Simulation summary

rhombohedral In2Al3AsSb4 (R3m) | PET-MAD-S 1.6 (machine-learned potential) | Hill shear modulus 24.50 GPa | Young's modulus (Voigt–Reuss–Hill average) 63.10 GPa | C11 87.13 GPa | C12 33.03 GPa | C13 27.53 GPa | C33 95.03 GPa
CdZn3Se4 (I-42m) | optB88-vdW | Hill shear modulus 19.41 GPa | Young's modulus (Voigt–Reuss–Hill average) 52.23 GPa | C11 73.40 GPa | C12 50.18 GPa | C13 47.87 GPa
cubic TaCoCu4 (F-43m) | MACE-MPA-0 (machine-learned potential) | Hill shear modulus 79.46 GPa | Young's modulus (Voigt–Reuss–Hill average) 209.8 GPa | C11 310.0 GPa | C12 136.2 GPa | C44 74.87 GPa | VRH Poisson's ratio 0.320
tetragonal Ag2CuAl (P4/mmm), fixed Ni2CuAl cell | EAM (force field) (remark: doubtful: it relaxed to a cell whose proportions differ from the given one's by over 8%) | Hill shear modulus 52.76 GPa | Young's modulus (Voigt–Reuss–Hill average) 147.1 GPa | C11 264.4 GPa | C12 237.1 GPa | C13 206.8 GPa | C33 262.9 GPa
rhombohedral SrZnGe2O6 (R-3) | MACE-MPA-0 (machine-learned potential) | Hill shear modulus 47.02 GPa | Young's modulus (Voigt–Reuss–Hill average) 122.9 GPa | C11 239.5 GPa | C12 97.73 GPa | C13 36.00 GPa | C33 170.4 GPa
HgN4H8Cl2 (C2/m) | PET-OMat-S+D3(BJ) (machine-learned potential) | Hill shear modulus 8.22 GPa | Young's modulus (Voigt–Reuss–Hill average) 21.99 GPa | VRH Poisson's ratio 0.338 | isotropic aggregate VP 3.080 km/s | S-wave velocity of the polycrystalline material 1.523 km/s | θD from the mean sound velocity 232.5 K
Pd2AuCuSn4 (P-3m1), on the lattice of Co2AuCuSn4 | PET-OMat-S (machine-learned potential) | Hill shear modulus 19.92 GPa | Young's modulus (Voigt–Reuss–Hill average) 57.15 GPa | C11 154.0 GPa | C12 149.0 GPa | C13 122.2 GPa | C33 221.2 GPa
tetragonal MgBeGe2P4 (I-4), fixed MgBeSi2P4 cell | PET-OMat-S (machine-learned potential) | Hill shear modulus 41.75 GPa | Young's modulus (Voigt–Reuss–Hill average) 108.4 GPa | C11 128.1 GPa | C12 68.98 GPa | C13 71.52 GPa | C33 125.7 GPa
orthorhombic Au9CuNi2 (Cmmm) | EAM (force field) | Hill shear modulus 33.33 GPa | Young's modulus (Voigt–Reuss–Hill average) 93.23 GPa | VRH Poisson's ratio 0.399 | isotropic aggregate VP 3.374 km/s | S-wave velocity of the polycrystalline material 1.386 km/s | θD from the mean sound velocity 187.0 K
cubic Ta15Ru (Pm-3m) | PET-OMAD-S (machine-learned potential) | Hill shear modulus 38.85 GPa | Young's modulus (Voigt–Reuss–Hill average) 108.9 GPa | C11 229.6 GPa | C12 162.3 GPa | C44 42.77 GPa | VRH Poisson's ratio 0.402
Ba3Zn4Ge2 (C2/m) | PET-MAD-S 1.6 (machine-learned potential) | Hill shear modulus 22.98 GPa | Young's modulus (Voigt–Reuss–Hill average) 57.42 GPa | VRH Poisson's ratio 0.249 | isotropic aggregate VP 3.557 km/s | S-wave velocity of the polycrystalline material 2.055 km/s | θD from the mean sound velocity 224.3 K
monoclinic Cu8Al (C2/m) | PET-OMat-S (machine-learned potential) | Hill shear modulus 49.41 GPa | Young's modulus (Voigt–Reuss–Hill average) 132.3 GPa | VRH Poisson's ratio 0.339 | isotropic aggregate VP 4.979 km/s | S-wave velocity of the polycrystalline material 2.456 km/s | θD from the mean sound velocity 358.0 K